Computed values

| Crystal | Symmetry | Theory | Computed E_g (direct) [eV] |
|---|---|---|---|
| rhombohedral MgPbSSe | R3m, No. 160 | HSE | 1.728 |